First-principles data

Crystal; Space group; Case; experiment; Theory; Remark; Result
tetragonal Cd4MgSe2Te3; I-4m2; (100) face, 6.7 Å slab; -; GGA-PBEsol; -; electron affinity 3.9 eV
wurtzite AlN; P63mc; C substituting for N, under -0.5% of biaxial strain in the (0001) plane, 12.5% C; -; GGA-PBEsol; -; "lattice constant a 3.098 Å; lattice constant c 5.078 Å; mean distance from the doped site to its 4 nearest neighbours 1.944 Å; change in volume per atom 1.598 %"
tetragonal ThSiO4; I41/amd; (110) face, 7.6 Å slab; -; HSE; -; ionization potential 8.0 eV
cubic Sn3HfC4; P-43m; -; -; GGA-PBE; -; volume 16 Å³/atom
orthorhombic SnSi5; Imm2; (010) face, hydrogen-terminated film, 11.9 Å thick; -; r²SCAN; -; ionization potential 4.4 eV
orthorhombic ZrHfSi2; Pmc21; (010) face, 15.9 Å slab; -; GGA-PBE; -; surface energy 2.3 J/m2
rhombohedral PdRuSi4; R-3m; As_Si (10-fold site), doped with 3.57% arsenic; -; GGA-PBE; -; density of states within about 0.4 eV of the Fermi level 0.350 states/eV per atom
hexagonal WSTe; P63mc; two-dimensional crystal, 2 monolayers; -; PBE+D3(BJ); -; cleavage energy 0.8 J/m2
hexagonal MoN; P63/mmc; (11-20) face, 5.7 Å slab; -; vdW-DF-cx; -; density of states within about 0.2 eV of the Fermi level 0.578 states/eV per atom
trigonal VTaC; P3m1; neutral Va_C, 27-atom supercell, referenced to the pure elements; -; GGA-PBE; -; formation energy 2.7 eV
orthorhombic Mo2W; Fmmm; (001) face, 20.2 Å slab; -; GGA-PBE; -; work function 4.5 eV
Sc2Se2Te; -; two-dimensional crystal; -; GGA-PBE; doubtful; electron affinity 4.9 eV
monoclinic MoSSe; Pm; two-dimensional crystal, 1 monolayer; -; PBE+D3(BJ); -; "mean distance to the nearest neighbour 2.447 Å; height between the outermost atoms 3.245 Å; lattice constant a 3.217 Å"
cubic AlNi; P213; (001) face, 6.9 Å slab; -; GGA-PBE; -; "mean distance to the nearest neighbour 2.400 Å; distance between the film's outermost nuclei 5.353 Å; shortest distance between two atoms 2.372 Å"
trigonal TaSiC2; P3m1; (11-20) face, 8.0 Å slab; -; r²SCAN; -; ionization potential 4.2 eV
InAlCTe; R3m; (11-20) surface, 3.9 Å film; -; HSE06@PBE; -; ionization potential 5.5 eV
trigonal SnTiS2Se2; P3m1; -; -; r2SCAN+rVV10; -; "calculated widest gap near the Fermi level 0.339 eV; calculated gap between filled and empty levels 0.339 eV"
wurtzite BN; -; (11-20) face, 12.8 Å slab; -; r²SCAN; -; surface energy 2.4 J/m2
tetragonal TcAgO4; I41/a; (001) face, 5.5 Å slab; -; GGA-PBE; -; ionization potential 6.8 eV
hexagonal Fe3Ge; -; (0001) face, 4.2 Å slab; -; LDA; -; work function 5.1 eV
trigonal Mg2YbSb2; P-3m1; (0001) face, 7.4 Å slab; -; GGA-PBEsol; 4f levels left out; ionization potential 4.0 eV
ReAgO4 scheelite; -; (001) face, 5.8 Å slab; -; HSEsol; -; calculated smallest direct gap 4.014 eV
willemite-II Si3N4; -; neutral H_i, supercell of 28 atoms; undoped Si3N4 (amorphous): band gap 5.0 eV (298 K); rSCAN; -; "calculated widest gap near the Fermi level 4.670 eV; calculated gap between filled and empty levels 0.000 eV"
SnPt2S2Te2Se2; -; sheet; -; LAK; -; formation energy -0.4 eV/atom